| crystal | system | theory | kinetic energy of the Al along the normal (at 12.02 fs) [eV] | kinetic energy of the Al along the normal (at 24.18 fs) [eV] | kinetic energy of the Al along the normal (at 34.03 fs) [eV] | kinetic energy of the Al along the normal (at 44.16 fs) [eV] | kinetic energy of the Al along the normal (at 54.9 fs) [eV] | kinetic energy of the Al along the normal (at 68.57 fs) [eV] |
|---|---|---|---|---|---|---|---|---|
| clean (111) surface of aluminum | recoil ejection of Al from the surface, kick 50° from the outward normal at a random open azimuth to the Al atom, which has 9 Al-Al bonds to the surface and is outermost, 0.83 nm² cell at 0 K, one trajectory after a recoil of 6.658 eV | r2SCAN molecular dynamics | 2.62 | 3.11 | 3.41 | 3.10 | 2.58 | 1.94 |